First-principles data

Y–O bond cleavage in YF₂(H₂O)-OY(OH)₂(H₂O) (a cluster model of Y₂O₃) by H₂O₂ in aqueous solution with the reagent's O–O bond left intact, 3 further explicit waters, etchant at 1 mol/L, an alternative to the lowest path found, a path on which the metal first binds the new group by PBE0-D3(BJ)/SMD//B3LYP-D4 (remark: this method missed its lab check; the metal has fewer neighbors than in many solids, so may react far more easily than its film; the metal may hold too few waters; ωB97M-V's barriers on metals are below measured ones; forms with a further bridge, which can be much lower, were left out) → activation free energy at 25 °C (largest rise from the reactants or any earlier minimum) 30.5 kJ/mol